Calculated properties

Task: estimate the GGA-PBEsol result for rhombohedral TiTaAuC (space group R3m).
Answer: resistivity times mean free path, ρλ (mean over directions) 42.49 10⁻¹⁶ Ω m², resistivity times mean free path, ρλ (in the basal plane) 35.57 10⁻¹⁶ Ω m², resistivity times mean free path, ρλ (along c) 69.58 10⁻¹⁶ Ω m², Poisson's ratio (Hill average) 0.327, longitudinal speed of sound in a polycrystal 4.849 km/s and transverse speed of sound in a polycrystal 2.457 km/s

Q: What does r²SCAN give for Mg6CdO7 (space group I4/mmm)?
A: The theoretical band gap is 2.06 eV.